DFT results

gaseous GeCl3(OSiH3), name: trichloro(siloxy)germane by binary-encounter-Bethe (BEB) theory on Hartree-Fock orbitals with an ωB97M-V threshold (remark: not checked against measurements) => peak electron-impact total ionization cross section (TICS) 16.5 Å², electron energy at the peak of the ionisation cross section 73 eV
surface of dried amorphous SiO₂, with exposed Si atoms under strain and 1.4 free OH per square nanometre, Cl atom (bonded to Si of the surface) of reacted AlCl3 (split into AlCl2 (on O) and Cl (on Si)), at a coverage of 0.69/nm² by HSE06 ΔSCF on r²SCAN+rVV10 geometries (remark: its lab check passed, but had no case like this; one small patch, and a learned potential made the glass; the surface is metastable, as it has a lower form; other products may be lower) => Cl 2p3/2 core ionization energy (relative to the vacuum level of the surface with no adsorbate, calibrated using one experimental peak) 205.78 eV
bare AlN(10-10), F atom (in F3Si; bonded to Si; one of 2 alike) of reacted SiF4 (split into F3Si (on Al and N) and F (on Al)), coverage 1.08 per nm² by HSE06 ΔSCF on r²SCAN+rVV10 geometries (remark: not checked against measurements; other products may be lower) => ΔEB(F 1s) relative to Si-bonded F in SiF₄ gas -2.50 eV
bare (111)-oriented rhodium surface, Cl atom (in AlCl2; bonded to Al) of the adsorbed product of the step AlCl3 → AlCl2* + Cl*, at a coverage of 1.01/nm² by r²SCAN+rVV10 (remark: the product may have lower forms) => length of the Cl–Al bond 2.10 Å, height above the topmost non-hydrogen atom of the adsorbate-free surface 3.7 Å
vacancy-compensated Be-doped Pca2₁ Hf₀.₅Zr₀.₅O₂, Be on 3.12% of cation sites and vacancies on 1.56% of O sites, no applied stress, random alloy modelled by one Zr₁₆Hf₁₅BeO₆₃ SQS, single-domain, axis convention: 1 the longest axis, 3 parallel to P on the fluorite-referenced branch by r²SCAN+rVV10 (remark: not checked against measurements) => piezoelectric modulus e33 -1.37 C/m2, piezoelectric modulus e31 -1.37 C/m2, piezoelectric modulus e32 -1.54 C/m2, piezoelectric modulus e15 -0.20 C/m2, piezoelectric modulus e24 0.68 C/m2
the gas-phase ion-pair formation e⁻ + ZrCpMe3 → ZrMe3⁺ + Cp⁻ + e⁻ by r²SCAN-D4//ωB97X-D3(BJ) (remark: not checked against measurements) => thermochemical threshold at 0 K 8.79 eV
gas-phase ion-pair formation e⁻ + nacnac → CH3NC(CH3)CHC(CH3)N⁺ (rearranged) + CH3⁻ + e⁻, parent molecule: the neutral radical of the N,N'-dimethyl-2,4-pentanediiminato ligand by B2GP-PLYP-D3(BJ)//ωB97X-D3(BJ) (remark: not checked against measurements; spin-contaminated) => thermochemical threshold at 0 K 8.35 eV
organosilicate glass (SiCOH) with one methyl group to three Si (modelled as Si30C10O55H30), one Cl2 molecule, at one cell's lowest site, centred 2.6 Å from the nearest atom of the undisturbed glass, closest contact Cl to H 2.91 Å by r²SCAN+rVV10 (remark: not checked against measurements; the glass is a bond-switching model) => E_sol (vs. free gas, < 0 if bound) -0.50 eV, zero-point vibrational energy (ZPVE) correction to the solution energy 0.02 eV
Al3Sc (space group Pm-3m), cleavage on the (110) plane, L12 structure by r²SCAN (remark: this method missed its lab check; leaves out plastic flow and lattice trapping) => Griffith fracture toughness K_Ic (min. over crack front orientations) 0.79 MPa m^0.5, maximum Griffith mode-I fracture toughness over crack-front directions 0.80 MPa m^0.5
a-HfO₂ (6.7 OH/nm²), dichlorobis(cyclopentadienyl)hafnium adsorbed, supercell area of 1.19 nm² by transition-state theory on optB88-vdW//r²SCAN+rVV10 (remark: not checked against measurements; one patch of a glass that a learned potential made) => Arrhenius desorption activation energy of the intact molecule at 250 °C 1.39 eV, log10 of the first-order rate constant for molecular desorption in s⁻¹ at 150 °C 1.0, log10 of the first-order rate constant for molecular desorption in s⁻¹ at 250 °C 4.2, log10 of the first-order rate constant for molecular desorption in s⁻¹ at 350 °C 6.3, log10 of the first-order rate constant for molecular desorption in s⁻¹ at 450 °C 7.9
Se-substitutional F in freestanding ML GaSe by rev-vdW-DF2 (remark: not checked against measurements) => neutral defect formation energy referenced to F₂ gas and solid Se -1.04 eV
clean TiN(100) slab, F atom (in C4F6; bonded to C; F-C 1.35 Å; one of 2 alike) of reacted octafluorocyclobutane (split into C4F6 (on Ti) and 2 × F (on Ti)), at a coverage of 0.86/nm² by r²SCAN on r²SCAN+rVV10 geometries (remark: other products may be lower) => atoms-in-molecules (AIM) charge on F in the ground state -0.65 e
tetragonal BaTiO3 (space group P4mm), Ge on Ti's site by DD-RSH-CAM (remark: the perfect host is probably unstable at 0 K; this charge state isn't settled) => Ge–O nearest-neighbour bond length for charge -2 1.92 Å, off-center displacement of Ge (charge state -2) 0.16 Å
cubic yttrium sesquioxide (space group Ia3̄), F replacing O (FO), in the q = +1 charge state by r²SCAN (remark: such values missed their lab check) => O 1s binding-energy shift from the defect-free crystal in the initial-state approximation (average of 2 atoms 4.6 Å from the defect center) 0.40 eV
amorphous multicomponent oxide with In, Ga and Zn cations in a mole ratio of 1:1:2, O atom (bonded to 2 In, 1 Ga and 1 Zn; 3.28 Å from the defect) at interstitial H (charge -1; as H on metal; nearest metals Zn at 1.7 Å, In at 1.9 Å, Zn at 3.2 Å, Ga at 3.3 Å and Ga at 3.3 Å) by LAK on r²SCAN geometries (remark: such values missed their lab check; a learned potential made the glass; usually not the lowest form at this charge) => oxygen-17 quadrupolar coupling C_Q -3.01 MHz
indium zinc oxide (amorphous, 1 In per 3 Zn), Zn atom (bonded to 4 O; 3.06 Å from the defect) at an O vacancy holding two H (charge +2; as one H on metal and a hydroxyl; the missing O was bonded to 2 In and 2 Zn; nearest metals Zn at 1.8 Å, Zn at 2.3 Å, In at 2.5 Å, In at 2.6 Å and Zn at 2.8 Å) by LAK on r²SCAN geometries (remark: such values missed their lab check; a learned potential made the glass) => ⁶⁷Zn C_Q 27.1 MHz
the reaction MoF6* + AlH2* → MoF5* + AlH2F* on Mo(110) by harmonic transition-state theory on r²SCAN+rVV10//rev-vdW-DF2 (remark: the same calculation in rev-vdW-DF2 missed its lab check on barriers; an adsorbed state has a lower form, perhaps behind a barrier; a lower path, on which other bonds change too, may exist; only an estimate, as no saddle converged) => 200 °C forward rate constant per site at unit coverages, log10(k/s⁻¹) 10.4, 300 °C forward rate constant per site at unit coverages, log10(k/s⁻¹) 10.7, 400 °C forward rate constant per site at unit coverages, log10(k/s⁻¹) 10.9
the gas-phase dissociative ionization e⁻ + MoEtCl4 → MoEtCl3⁺ (rearranged) + Cl + 2 e⁻ by ωB97M-V//ωB97X-D3(BJ) (remark: not checked against measurements) => thermochemical threshold at 0 K 10.29 eV
surface reaction CH₃C(CH)OH_ads → CH₃C(C)OH_ads + H_ads on single-crystal Cu(111) by rev-vdW-DF2 => length of the breaking C-H bond in the transition state 1.77 Å, rigid-slab imaginary frequency at the first-order saddle point, given as a positive number 844 cm-1, Bader charge on the adsorbate in the transition state (net) -0.42 e, ZPVE correction to the forward barrier height -0.14 eV
bare (111)-oriented iridium surface, surface Ir atom (bonded to 9 Ir, and to N of the adsorbate; 0.1 Å above the adsorbate-free surface's top heavy atom; one of 2 alike) beside intact adsorbed benzotriazole, at a coverage of 0.98/nm² by RPBE ΔSCF on r²SCAN+rVV10 geometries (remark: its lab check passed, but had no case like this) => Ir 4f7/2 BE (vs. EF, one-point calibration to experiment) 60.55 eV, Ir 4f7/2 relative binding energy (substrate line set to zero) -0.26 eV
bare W(110), reaction MoOCl4 → MoOCl3* + Cl* at a full inhibitor layer of (dimethylamino)trimethylsilane (bound by SiMe3(NMe2) → SiC5H14N* + ½ H2; 2.0 per nm²), 1.48 nm² cell, gas at 10 Pa by transition-state theory on r²SCAN+rVV10 (remark: not checked against measurements; other bonds change too; the inhibitors move aside, over an unknown barrier; the product can fall back, so it assumes a further step that takes 1 s; with estimated vibrations) => log10 of the net rate per site in s⁻¹ at 250 °C, ignoring competing reactions 1.1, log10 of the net rate per site in s⁻¹ at 400 °C, ignoring competing reactions 0.9, log10 of the net rate per site in s⁻¹ at 550 °C, ignoring competing reactions 0.7
low-density amorphous InGaZnO₄ (5.53 g/cm³), H on metal at interstitial H (charge -1) by HSE06 on r²SCAN geometries (remark: such values missed their lab check, which had only other elements; a learned potential made the glass; some sites include a lasting rearrangement of the glass; most sites probably have a lower form) => size of the quadrupole coupling C_Q of ²H (mean over the 6 sites where it's bonded to 2 In) 0.043 MHz, size of the quadrupole coupling C_Q of ²H (mean over the 6 sites where it's bonded to 1 In and 1 Zn) 0.056 MHz, size of the quadrupole coupling C_Q of ²H (mean over the 5 sites where it's bonded to 2 Zn) 0.059 MHz
an isolated pair of neutral He and Cd atoms, lowest electronic state found, spin-unrestricted by scalar-relativistic LDA (remark: unlike r2SCAN's) => net unpaired electron count at an internuclear distance of 0.3 Å 0.00
MgCl₂(101̄4), ligand transfer Cl* + Hhfac → hfac* + HCl, which hands hfac to a top Mg atom (originally bonded to 5 Cl), cell area 1.56 nm² by HSE06-D3(BJ)//r²SCAN+rVV10 (remark: r2SCAN+rVV10 missed its lab check on barriers; a higher saddle may lie on the way; a lower path may exist; the barrier may be largely the molecule's release from another site; the saddle may be that of another motion) => activation energy from the adsorbed state 0.84 eV, relative energy of the transition state, with the separated reactants as zero 0.11 eV, energy barrier of the back reaction from the adsorbed products 0.13 eV, overall energy barrier, desorption included (largest energy rise from any state to any later state) 0.89 eV
the reaction SiHF3* → SiF3* + H* on Ru(0001) by RPBE//rev-vdW-DF2 (remark: not checked against measurements) => energy of reaction with all species adsorbed separately -1.04 eV
aqueous cleavage of the Si-Si bond of SiF-Si at a corner of a ten-atom cage cut from silicon and capped with H, as on a (111) face (a cluster model of silicon) by HF, with 3 extra explicit water molecules and 1 M etchant, via an associative route by ωB97M-V/C-PCM//B3LYP-D4 (remark: this method missed its lab check; the change with temperature is unreliable; a lower path may exist) => lg(k/s⁻¹) per bond from Eyring theory at 80 °C and c(etchant) = 1 mol/L -6.0
diamond cubic elemental silicon, complex formed by a substitutional As impurity and a N interstitial (As_{Si}–Nᵢ), charge +1, spin 1/2, about C1 symmetry, nucleus: Si with 4 Si at 2.37 to 2.46 Å, 3.3 Å from the atom with the most spin by PBEsol on HSE06 geometries (remark: this charge is never the stable one; the isotropic part lacks core polarization) => ²⁹Si isotropic hyperfine coupling constant -84.5 MHz, ²⁹Si anisotropic HFCC A_aniso (A∥ = A_iso + 2A_aniso) -2.57 MHz
bare NiSi(010), in the setting Pnma, whose b is the shortest axis, reaction MoCl5 → MoCl4* + Cl*, 1.13 nm² cell by optB88-vdW//r²SCAN+rVV10 (remark: not checked against measurements; the slab has a lower form) => adsorbed-product state energy with respect to the isolated reactants -4.06 eV
Mo(HCl)(NH)Cl₄/β-Mo₂N(001) (mixed Mo/N termination) by rev-vdW-DF2 (remark: this method missed its lab check) => formation energy relative to Mo(s), HCl(g), NH₃(g) and H₂(g) -5.52 eV
gas-phase dissociation SiH2(SMe2) → SiH(SMe2) + H by CCSD(T)//ωB97X-D3(BJ) (remark: not checked against measurements) => energy required to break the bond at T = 0 K 3.24 eV
monoclinic ZrO2 (space group P21/c), Cl on O's site next to interstitial H, in its lowest form at each charge by r²SCAN (remark: not checked against measurements) => V_rel (q = 0) 5.5 Å^3, biaxial strain coefficient of the formation energy, (001) plane, tensile strain positive, charge state q = 0 -193 meV/%, strain derivative of the defect formation energy under uniaxial tension along [100], charge state 0 -29 meV/%
gas-phase dissociative ionization e⁻ + AsH2(NHMe) → AsH(NHMe)⁺ + H + 2 e⁻ by ωB97M-V//ωB97X-D3(BJ) (remark: not checked against measurements) => thermochemical threshold at 0 K 9.88 eV